DFT results

crystal; symmetry; case; method; remark; result
fluorite CaF2; -; Se_F, at the chemical-potential limit giving the lowest formation energy, Δμ(Se) = 0 eV, Δμ(F) = -4.05 eV (elemental references); r²SCAN with HSE06 band edges; "an unsure finite-size correction; not checked against measurements"; "defect formation energy ΔH_D,q (q = +5, E_F = E_V) -8.35 eV; defect formation energy ΔH_D,q (q = +4, E_F = E_V) -6.78 eV; defect formation energy ΔH_D,q (q = +3, E_F = E_V) -5.59 eV"
zinc-blende ZnS; -; Sr_Zn, at the chemical-potential limit giving the lowest formation energy, Δμ(Sr) = -4.89 eV, Δμ(Zn) = -1.97 eV (elemental references); r²SCAN with HSE06 band edges; "not converged with the cell's size; not checked against measurements"; "defect formation energy ΔH_D,q (q = 0, E_F = E_V) 2.12 eV; ΔH_f (E_F = E_VBM + E_g/2) 2.12 eV"
Si2CN4; Aea2; Mg on C's site, with chemical potentials relative to the elements of -3.01 eV for Mg and 0 eV for C; r²SCAN with HSE06 band edges; "the host itself is unstable; the chemical potentials are unsure; not converged with the cell's size; not checked against measurements"; "defect formation energy ΔH_D,q (q = +2, E_F = E_V) 1.80 eV; defect formation energy ΔH_D,q (q = +1, E_F = E_V) 3.92 eV; defect formation energy ΔH_D,q (q = -1, E_F = E_V) 8.86 eV; defect formation energy ΔH_D,q (q = -2, E_F = E_V) 12.36 eV"
ordered Mg0.5Zn0.5O; Pmc2_1; N_i, ordered alloy, at the chemical-potential limit that minimizes the defect formation energy, μ_N = -1.03 eV referenced to the element; r²SCAN with HSE06 band edges; "a lower state may be missing; not checked against measurements"; "defect formation energy ΔH_D,q (q = +1, E_F = E_V) 2.85 eV; defect formation energy ΔH_D,q (q = 0, E_F = E_V) 5.21 eV; defect formation energy ΔH_D,q (q = -1, E_F = E_V) 8.70 eV; ΔH_f (E_F = E_VBM + E_g/2) 4.78 eV"
ordered Ga0.75Al0.25P; P-43m; Mo_i, ordered alloy, at the chemical-potential limit that minimizes the defect formation energy, μ_Mo = -0.47 eV referenced to the element; r²SCAN with HSE06 band edges; "a lower state may be missing; an unsure finite-size correction; not checked against measurements"; defect formation energy ΔH_D,q (q = +3, E_F = E_V) 2.43 eV
ordered InAs0.25P0.75; P-43m; Au_i, ordered alloy, at the chemical-potential limit that minimizes the defect formation energy, μ_Au = -0.04 eV referenced to the element; r²SCAN+rVV10 with HSE06 band edges; "a lower state may be missing; not checked against measurements"; "defect formation energy ΔH_D,q (q = +2, E_F = E_V) 1.55 eV; defect formation energy ΔH_D,q (q = +1, E_F = E_V) 1.09 eV; defect formation energy ΔH_D,q (q = -1, E_F = E_V) 3.94 eV; ΔH_f (E_F = E_VBM + E_g/2) 1.66 eV"
HfZrO4; P-1; interstitial Ag, an ordered alloy, in the growth that favours it most, with chemical potentials relative to the elements of 0 eV for Ag; r²SCAN with HSE06 band edges; "a lower state may be missing; an unsure finite-size correction; not checked against measurements"; defect formation energy ΔH_D,q (q = +3, E_F = E_V) -1.48 eV
antimonselite (Sb2Se3); -; Li_i, at the chemical-potential limit giving the lowest formation energy, Δμ(Li) = -1.93 eV (elemental reference); r²SCAN+rVV10 with HSE06 band edges; "a lower state may be missing; not checked against measurements"; "defect formation energy ΔH_D,q (q = +1, E_F = E_V) -0.35 eV; ΔH_f (E_F = E_VBM + E_g/2) 0.35 eV"